r²SCAN predicts that Ta2MnFe3 (P63/mmc) has a net magnetic moment of 0.34 μB per atom.
r²SCAN gives SrPt3Al5 (Cmcm) a shear modulus of 45.6 GPa, a Young's modulus of 121 GPa, a Poisson ratio of 0.32, a density of 7.96 g/cm³, a hydrostatic bulk modulus of 112 GPa and a universal anisotropy index of 0.53.
r²SCAN gives CaAgSn2 (Cmcm) a reflectance (450 nm) of 56 %, a reflectance (550 nm) of 52 %, a reflectance (633 nm) of 54 % and a reflectance (650 nm) of 54 %.
r²SCAN gives UIr2Si2 (I4/mmm) a computed band gap with spin-orbit coupling of 0.00 eV. In the lab, UIr2Si2 (CaBe2Ge2 type, P4/nmm) shows a band gap of 0 eV (a metal, no gap).